First-principles data

Calculations on As2 Fr2 Ga2 O7 (Imm2, No. 44) with r²SCAN yield a me*[100] of 0.58 m_e, an electron effective mass me* along the c direction of 1.3 m_e and a me* along b of 1.6 m_e.

Calculations on double perovskite Sr2ScSbO6 (P2_1/c, No. 14) with r²SCAN yield an electron effective mass in a direction tilted 2 degrees from the perpendicular to the ab plane of 0.62 m_e, a me* along b of 0.68 m_e and an electron effective mass along a direction 2° from [100] of 0.69 m_e.

Calculations on C12H13ClN2O3 (P21) with r2SCAN+rVV10 yield a me* along b of 6.4 m_e.

Calculations on Li2RaSiS4 (I-42m) with r²SCAN yield an electron effective mass in the ab plane of 0.49 m_e and an electron effective mass me* along the c direction of 0.41 m_e.

With r²SCAN, we obtain for O3 Pt1 Sr1 (Pnma, No. 62) a me* along b of 1.9 m_e, an electron effective mass me* along the c direction of 2.0 m_e and a me*[100] of 2.1 m_e.

With r2SCAN+rVV10, we obtain for ZnTe (zinc telluride) (R-3m, No. 166) an electron effective mass in the ab plane of 0.11 m_e. Measurements on ZnTe (phase not stated) find an electron mass of 0.122 m_e (3.5 K, cyclotron resonance).

With r²SCAN, we obtain for RbVWO6 (P312) an electron effective mass in the ab plane of 0.93 m_e.

Calculations on O6 Pa1 Rb3 Sr2 (C2/m, No. 12) with r²SCAN yield a me* (9° from [101]) of 10 m_e, a me* along b of 11 m_e and a me* (4° from [10−1]) of 20 m_e.

Calculations on Ag1 Al1 In4 Te8 (P-42m, No. 111) with r2SCAN+rVV10 yield an electron effective mass in the ab plane of 0.16 m_e and an electron effective mass me* along the c direction of 0.24 m_e.

Calculations on NbO(PO4) (niobium oxide phosphate) (Pnma, No. 62) with r²SCAN yield a me*[100] of 2.9 m_e, an electron effective mass me* along the c direction of 4.5 m_e and a me* along b of 5.4 m_e.

Calculations on Ca2MnO4 (dicalcium manganate) (Pbam, No. 55) with r2SCAN+U yield an electron effective mass me* along the c direction of 0.94 m_e, a me*[100] of 1.7 m_e and a me* along b of 22 m_e.

With r²SCAN, we obtain for Ba1 Si1 Sr1 (Pnma, No. 62) an electron effective mass me* along the c direction of 0.83 m_e, a me*[100] of 0.89 m_e and a me* along b of 1.1 m_e.